Calculated properties

When the reaction Ru(acac)2(CO)2* → Ru(CH3C(O)CHC(CH2)O)(acac)(CO)2* + H* on Ru(0001) precovered with 15.7 Si per nm² (1.59 nm² cell, acac: acetylacetonate) is calculated with harmonic transition-state theory on r2SCAN+rVV10//rev-vdW-DF2 (remark: the same calculation in rev-vdW-DF2 missed its lab check on clean surfaces' barriers; an adsorbed state may be short-lived; the search may have missed a lower arrangement of the layer; the barrier may be too low, as DFT didn't follow the whole path), the log10 of the site-normalized backward rate constant in s⁻¹ at unit coverages, 300 °C is -16.2. When the surface dissociation step AlHF2* + * → AlF2* + H* on Al/Co-terminated CoAl(110) is calculated with harmonic transition-state theory on optB88-vdW//rev-vdW-DF2 (remark: the same calculation in rev-vdW-DF2 missed its lab check on barriers), the log10 of the site-normalized backward rate constant in s⁻¹ at unit coverages, 300 °C is 12.2 and the common logarithm of the reaction probability per molecule striking the surface from the gas at 300 °C is 0.0. When the reaction AlH(CH3)2I* + TiI3* → Al(CH3)2I* + TiHI3* on Al-terminated Al3Ti(110) is calculated with harmonic transition-state theory on optB88-vdW//rev-vdW-DF2 (remark: the same calculation in rev-vdW-DF2 missed its lab check on barriers; an adsorbate has partly split; the saddle is only one stage's, and another may be higher; the barrier may be far too high, as the path may not begin at the reactant's lowest pose; DFT didn't follow the whole path), the log10 of the site-normalized backward rate constant in s⁻¹ at unit coverages, 300 °C is 8.4. We ran harmonic transition-state theory on r2SCAN+rVV10//rev-vdW-DF2 on the bond scission of adsorbed RhH(PF3)2 that gives Rh(PF3)2* and H* on rhodium (111) (remark: the same calculation in rev-vdW-DF2 missed its lab check on barriers; the slab's lower magnetic state isn't used) and found that its log10 of the site-normalized backward rate constant in s⁻¹ at unit coverages, 300 °C is 12.5. We ran harmonic transition-state theory on optB88-vdW//rev-vdW-DF2 on the CH3OH* + O* → CH3O* + OH* step on the (110) surface of Mo (remark: the same calculation in rev-vdW-DF2 missed its lab check on barriers) and found that its log10 of the site-normalized backward rate constant in s⁻¹ at unit coverages, 300 °C is 8.0. When the reaction Ti(N(CH3)2)2Cl* + AlH(CH3)2Cl* → Ti(N(CH3)2)2(CH3)Cl* + AlH(CH3)Cl* on Al-terminated γ-TiAl(110) is calculated with harmonic transition-state theory on RPBE//rev-vdW-DF2 (remark: a lower path, on which other bonds change too, may exist; the barrier may be far too high, as the path may not begin at the reactant's lowest pose), the log10 of the site-normalized backward rate constant in s⁻¹ at unit coverages, 300 °C is -0.3. When the reaction Ta(CH3)3Cl2* + Al(CH3)2Cl* → Ta(CH3)3Cl* + Al(CH3)2Cl2* on Al-terminated Al3Ta(110) is calculated with harmonic transition-state theory on RPBE//rev-vdW-DF2 (remark: only an estimate, as no saddle converged; further bonds break past the saddle), the log10 of the site-normalized backward rate constant in s⁻¹ at unit coverages, 300 °C is -3.9. When the surface step AlI2* + CuI* → AlI3* + Cu* on the aluminum-terminated (001) face of θ-CuAl2 is calculated with harmonic transition-state theory on rev-vdW-DF2 (remark: this method missed its lab check on barriers; the surface itself rearranges; the saddle is only one stage's, and another may be higher; DFT didn't follow the whole path), the log10 of the site-normalized backward rate constant in s⁻¹ at unit coverages, 300 °C is 11.0. We ran harmonic transition-state theory on rev-vdW-DF2 on the reaction CCN* → CN* + C* on Si-terminated CoSi2(111) (remark: this method missed its lab check on barriers; the surface itself rearranges) and found that its log10 of the site-normalized backward rate constant in s⁻¹ at unit coverages, 300 °C is 9.0. When the reaction MoO2Br2* → MoO2Br* + Br* on Si-terminated hexagonal MoSi2(10-11) is calculated with harmonic transition-state theory on RPBE//rev-vdW-DF2 (remark: the surface itself rearranges), the log10 of the site-normalized backward rate constant in s⁻¹ at unit coverages, 300 °C is 8.3. We ran harmonic transition-state theory on rev-vdW-DF2 on the reaction NbI5* + Si* → NbI4* + SiI* on Si-terminated NbSi2(10-12) (remark: this method missed its lab check on barriers; the surface itself rearranges; a pose with a barely broken bond is lower; only an estimate, as no saddle converged) and found that its log10 of the site-normalized backward rate constant in s⁻¹ at unit coverages, 300 °C is -3.1. When the reaction SiH3SiH2* → SiH3* + SiH2* on Ru/Si-terminated CsCl-type RuSi(110) is calculated with harmonic transition-state theory on optB88-vdW//rev-vdW-DF2 (remark: the same calculation in rev-vdW-DF2 missed its lab check on barriers), the log10 of the site-normalized backward rate constant in s⁻¹ at unit coverages, 300 °C is 7.8. We ran harmonic transition-state theory on rev-vdW-DF2 on the reaction CH2CC* → CH2C* + C* on Mo/N-terminated β-Mo2N(001) (remark: this method missed its lab check on barriers) and found that its log10 of the site-normalized backward rate constant in s⁻¹ at unit coverages, 300 °C is -7.3. We ran harmonic transition-state theory on r2SCAN+rVV10//rev-vdW-DF2 on the reaction CN* → C* + N* on Si-terminated NiSi2(111) (remark: the same calculation in rev-vdW-DF2 missed its lab check on barriers; the surface itself rearranges; a lower minimum than the products' lies just after the saddle; a much lower path may exist) and found that its log10 of the site-normalized backward rate constant in s⁻¹ at unit coverages, 300 °C is 7.7. We ran harmonic transition-state theory on optB88-vdW//rev-vdW-DF2 on CHCHC(ads) → CHC(ads) + CH(ads) on PtSi(011) with Si termination, axes b < a < c (remark: the same calculation in rev-vdW-DF2 missed its lab check on barriers; the surface itself rearranges) and found that its log10 of the site-normalized backward rate constant in s⁻¹ at unit coverages, 300 °C is 0.5. When the dissociation of adsorbed SiBr3I into adsorbed SiBr2I and adsorbed Br on the Si-terminated (021) surface of C49-TiSi2 (indexed with a < c < b) is calculated with harmonic transition-state theory on r2SCAN+rVV10//rev-vdW-DF2 (remark: the same calculation in rev-vdW-DF2 missed its lab check on barriers; the surface itself rearranges; a bond is so stretched that an adsorbate may be little more than its pieces), the log10 of the site-normalized backward rate constant in s⁻¹ at unit coverages, 300 °C is -4.1.